Simulation summary

AlAs (aluminum arsenide) in F$\bar{4}$3m, cubic, C_As at the As core of the 90° Shockley partial dislocation, Burgers vector 1/6⟨112⟩, line along ⟨110⟩, glide plane (111), core structure: glide set, with the double-period reconstruction, one defect per 16.1 Å of line / HSE06 on r²SCAN geometries (remark: the same calculation in r2SCAN missed its lab check in Si; includes the potential of a charged line, which depends on the cell) / segregation energy to the dislocation with E$_F$ at VBM + 0.77 eV, sign chosen so that positive means attraction: 0.98 eV / segregation energy to the dislocation with E$_F$ at VBM + 1.45 eV, sign chosen so that positive means attraction: 0.98 eV
aqueous-phase scission of the silicon–oxygen bond in SiF$_3$-OSi(OH)$_3$ (a molecular model for SiO$_2$) by the F⁻ ion, 2 extra explicit H2O, [etchant] = 1 M, associative pathway / r²SCAN-D4/SMD//B3LYP-D4 (remark: this method missed its lab check; no saddle was found, so a constrained structure stands in for it) / G(TS1) − G(separated reactants) for Si–F formation at 25 °C: -6.6 kJ mol⁻¹
HfZrO$_4$ (hafnium zirconium oxide) in Pc, monoclinic, chromium dopant on a hafnium site (CrHf), polar orthorhombic phase, Hf and Zr in alternate (001) planes, charge 0, spin 1, about C1 symmetry, nucleus: O with 1 Cr at 1.79 Å, 1 Hf at 2.32 Å and 1 Zr at 2.32 Å, 1.79 Å from the atom with the most spin / r²SCAN on HSE06 geometries (remark: in a test radical the isotropic part was over 25% off the all-electron value) / isotropic ¹⁷O HFCC: 4.22 MHz / axial component of the ¹⁷O hyperfine tensor, (A∥ − A$_{iso}$)/2: -7.50 MHz
phosphorus vacancy near the heterointerface of pseudomorphic In$_{0.5}$Ga$_{0.5}$As grown on InP(001), 2.3 Å into the InP from interface 1, at a site bonded to 4 In, Fermi level at the VBM of In0.5Ga0.5As, against black P / HISS (remark: one site in one model; not checked against measurements) / ΔH$_f$ (q = +3): 2.62 eV / ΔH$_f$ (q = +2): 2.76 eV / ΔH$_f$ (q = +1): 2.51 eV / ΔH$_f$ (q = 0): 3.40 eV / ΔH$_f$ (q = -1): 4.16 eV